First-principles data

Task: estimate the r2SCAN+U result for Mn3YSr2O8 (P4/mmm) (absolute temperature 300 K) (remark: metallic, and in good metals electrons carry most of the heat; the lattice part leaves out scattering by electrons, so may be too high).
Answer: intragrain lattice thermal conductivity along a for a grain size of 100 nm 4.7 W m⁻¹ K⁻¹, b-axis lattice thermal conductivity of a single 100 nm grain 4.7 W m⁻¹ K⁻¹ and lattice thermal conductivity κL of an individual 100 nm crystallite along the c axis 2.1 W m⁻¹ K⁻¹

Task: estimate the r²SCAN result for NiZr2P2 (P6_3/mmc).
Answer: phonon cut-off frequency ν_max 443 cm^-1, first moment of the normalized phonon density of states 243 cm^-1, first-moment Debye temperature 465 K, width of the largest phonon bandgap 61 cm^-1, zero-point energy correction 45.1 meV atom⁻¹ and specific heat capacity at constant volume cV (T = 298 K) 0.362 J g⁻¹ K⁻¹